Calculated properties

mBEEF predicts that Ca4PdAg in P4/mcc has a near-Fermi-level density of states (DOS, window half-width ≈ 0.4 eV) of 0.685 states/eV per atom.

DFT (PBEsol) predicts that Y_Ti in L12 TiPt3 (1 in 8) has a near-Fermi-level density of states (DOS, window half-width ≈ 0.4 eV) of 0.534 states/eV per atom.

DFT (PBEsol) predicts that Nb2WAlC2 in P3m1 has a near-Fermi-level density of states (DOS, window half-width ≈ 0.4 eV) of 0.413 states/eV per atom.

optB88-vdW gives Ge_Nb in 1T-NbS2 (1 in 9) a near-Fermi-level density of states (DOS, window half-width ≈ 0.4 eV) of 0.477 states/eV per atom.

r²SCAN+SOC gives Y_Nb in AlB2-type NbB2 in P6/mmm (12.5% Y) a near-Fermi-level density of states (DOS, window half-width ≈ 0.4 eV) of 0.310 states/eV per atom.

HSE06 hybrid DFT gives Pt_Pd (9-fold site) in Pd3Te2 in Cmcm (16.7% Pt) a near-Fermi-level density of states (DOS, window half-width ≈ 0.4 eV) of 0.385 states/eV per atom.

LDA (VWN) gives Sr2Pd3CuZn4 in P-4m2 a near-Fermi-level density of states (DOS, window half-width ≈ 0.4 eV) of 0.372 states/eV per atom.

rVV10 gives Bi_Zr in ZrWMo2S8 in P3m1 (1 in 4) a near-Fermi-level density of states (DOS, window half-width ≈ 0.4 eV) of 0.150 states/eV per atom.

r2SCAN meta-GGA gives neutral vanadium on the Ti site in TiV2N in P4/nmm (32-atom cell) a near-Fermi-level density of states (DOS, window half-width ≈ 0.4 eV) of 0.761 states/eV per atom.

OFR2 gives CrMoB2 in Amm2 a near-Fermi-level density of states (DOS, window half-width ≈ 0.4 eV) of 0.585 states/eV per atom.

BEEF-vdW predicts that a neutral Si-on-Mo antisite in Ta3MoSi2 in Fmm2 (36-atom cell) has a near-Fermi-level density of states (DOS, window half-width ≈ 0.4 eV) of 0.659 states/eV per atom.

r2SCAN meta-GGA predicts that a neutral Ru vacancy (next to 8 Al, 1 Ni and 5 Ru) in Ru3CoNi2Al6 in Amm2 (24-atom cell) has a near-Fermi-level density of states (DOS, window half-width ≈ 0.4 eV) of 0.331 states/eV per atom.

r2SCAN meta-GGA predicts that SrLa2InN in P2/m has a near-Fermi-level density of states (DOS, window half-width ≈ 0.4 eV) of 0.496 states/eV per atom.

MS-PBEl gives neutral H_i in HfZrCTe in P6_3mc (32-atom cell) a near-Fermi-level density of states (DOS, window half-width ≈ 0.4 eV) of 0.273 states/eV per atom.

SG4 predicts that neutral V_Al (site 3 of 4) in FeAl5 in P2_1/m (36-atom cell) has a near-Fermi-level density of states (DOS, window half-width ≈ 0.4 eV) of 0.417 states/eV per atom.

DFT-LDA gives Ca3NiGa3 in P-1 a near-Fermi-level density of states (DOS, window half-width ≈ 0.4 eV) of 0.672 states/eV per atom.

BEEF-vdW gives neutral V_Mo (8-fold site) in Ta2WMo2 in Fmm2 (35-atom cell) a near-Fermi-level density of states (DOS, window half-width ≈ 0.4 eV) of 0.715 states/eV per atom.

PBEsol+SOC gives Bi_Si (site 2 of 2) in MoSi7C8 in I-4m2 (1 in 14) a near-Fermi-level density of states (DOS, window half-width ≈ 0.4 eV) of 0.313 states/eV per atom, a net spin magnetic moment per cell of 0.032 μB and a largest atomic spin magnetic moment of 0.016 μB.

optB88-vdW gives Re_Pd (site 1 of 2) in TiAl3-type TaPd3 (1 in 27) a near-Fermi-level density of states (DOS, window half-width ≈ 0.4 eV) of 0.469 states/eV per atom.

LDA (VWN) gives Pd3In in Pm-3m a near-Fermi-level density of states (DOS, window half-width ≈ 0.4 eV) of 0.779 states/eV per atom.

HSE06 hybrid DFT predicts that Ta3NbB4 in Pm-3m has a near-Fermi-level density of states (DOS, window half-width ≈ 0.4 eV) of 0.148 states/eV per atom, a GH of 165.4 GPa, a Hill Young's modulus EH of 410.7 GPa, a highest Γ-point phonon frequency of the simulation cell of 606.8 cm-1, a ΔH_mix relative to TaB (Fm-3m) and NbB (Fm-3m) of -0.894 meV per atom and a Poisson's ratio (Hill) of 0.242.

optPBE-vdW predicts that WCo in P-1 has a near-Fermi-level density of states (DOS, window half-width ≈ 0.4 eV) of 0.914 states/eV per atom.

DFT (PBEsol) gives Tl_Al (4-fold site) in La2Pd4ZnAl3 in C222 (1 in 9) a near-Fermi-level density of states (DOS, window half-width ≈ 0.4 eV) of 0.660 states/eV per atom.

BEEF-vdW predicts that Ge_Sb in PdNiSb in F-43m (1 in 8) has a near-Fermi-level density of states (DOS, window half-width ≈ 0.4 eV) of 0.725 states/eV per atom.